r2SCAN+rVV10 predicts that a (01-12) slab of rhombohedral manganese selenophosphate (MnPSe3) (#148) (outermost layer half a plane of Se, subsurface Mn, 2 Se and P) has a specific surface energy of 0.4 J/m². r2SCAN+rVV10 predicts that a monoclinic NaBC6H3F5(001) slab (#4) (outermost layer F, subsurface F and C) has a specific surface energy of 0.1 J/m². r2SCAN gives an alpha-IrSn4(10-10) slab (outermost layer half a plane of Sn, subsurface Sn) a specific surface energy of 0.9 J/m². r2SCAN gives the (100) surface of Sr2BiV3O11 (P-1) (ending in O over O) a specific surface energy of 0.6 J/m². r2SCAN predicts that a trirutile magnesium ditantalate(100) slab (outermost layer 3 O, subsurface MgTa2) has a specific surface energy of 1.3 J/m². r2SCAN predicts that the (110) surface of CsRb2SiF7 (P4/mbm) (ending in half a plane of Cs2F2 over Rb) has a specific surface energy of 0.3 J/m². r2SCAN gives a tetragonal MnGaAl(100) slab (#131) (outermost layer half a plane of GaAl, subsurface Mn2GaAl) a specific surface energy of 1.5 J/m². r2SCAN gives an α-silver antimony disulfide(31-2) slab (#15) (outermost layer 3 S, subsurface S) a specific surface energy of 0.3 J/m². r2SCAN predicts that an orthorhombic Mo2IrB2(221) slab (#58) (outermost layer B, subsurface Mo2B) has a specific surface energy of 2.5 J/m². r2SCAN predicts that a tetragonal SrCo2Ge2(001) slab (#139) (outermost layer half a plane of Sr, subsurface Ge) has a specific surface energy of 1.1 J/m². r2SCAN gives the (10-10) surface of MgMoN2 (P63/mmc) (ending in Mo (out of MoN2) over 2 N (out of MoN2) and 2 Mg) a specific surface energy of 2.6 J/m². r2SCAN+rVV10 gives the (11-1) surface of C12H10MgO5S (C2/c) (ending in H (out of CH3) over H, half a plane of H, C, O, CO, CH2 (out of CH3) and MgH3) a specific surface energy of 0.2 J/m². r2SCAN+rVV10 gives a monoclinic Y6Se5(10-1) slab (#12) (outermost layer Y6Se5, subsurface Y6Se5) a specific surface energy of 0.7 J/m². r2SCAN+rVV10 predicts that a (110) slab of orthorhombic germanium(II) fluoride (GeF2) (#62) (outermost layer Ge, subsurface F) has a specific surface energy of 0.2 J/m². r2SCAN+U gives a monoclinic K3FeO3(110) slab (#12) (outermost layer O, subsurface K) a specific surface energy of 0.5 J/m². r2SCAN gives a rhombohedral V5Ga2C3(01-12) slab (#166) (outermost layer Ga, subsurface V, V, C and VC) a specific surface energy of 2.0 J/m². r2SCAN gives the (10-10) surface of HfRuGe (P-62m) (ending in Hf over Ge) a specific surface energy of 2.5 J/m². r2SCAN gives a tetragonal CaSi3(001) slab (#139) (outermost layer half a plane of Ca, subsurface Ca) a specific surface energy of 0.9 J/m². r2SCAN predicts that a tetragonal SrCu2O4(101) slab (#88) (outermost layer half a plane of Cu, subsurface Sr) has a specific surface energy of 1.4 J/m². r2SCAN gives the (100) surface of Fe5C2 (C2/c) (ending in half a plane of Fe over Fe and C) a specific surface energy of 2.1 J/m². r2SCAN predicts that a Heusler alloy Ru2TiGe(111) slab (outermost layer half a plane of Ti, subsurface Ru) has a specific surface energy of 2.9 J/m². r2SCAN gives a monoclinic Fe3Ge4(31-2) slab (#12) (outermost layer Ge, subsurface Fe) a specific surface energy of 1.3 J/m². r2SCAN+U+rVV10 gives a triclinic C8H16CoO12(001) slab (#2) (outermost layer H, subsurface H and O) a specific surface energy of 0.3 J/m². r2SCAN+rVV10 predicts that the (101) surface of BiAuCl6 (P-1) (ending in Cl (out of 4 Cl) over Cl, Cl, 3 Cl (out of 4 Cl) and Cl) has a specific surface energy of 0.2 J/m².